DFT results

At the DFT-PBEsol level, Pd$_2$CrNiO$_4$ (space group P2/m) (remark: doubtful) shows a net magnetization of 0.5 Bohr magnetons per atom.
According to DFT-r2SCAN, NaYCrO$_4$ (space group Pbcm) has a net magnetization of 0.3 Bohr magnetons per atom.
At the SCAN level, LuVIn (space group Fmm2) shows a net magnetization of 0.0 Bohr magnetons per atom.
According to DFT-r2SCAN, MnCo$_2$Nb$_2$O$_8$ (space group C2/c) has a net magnetization of 0.8 Bohr magnetons per atom.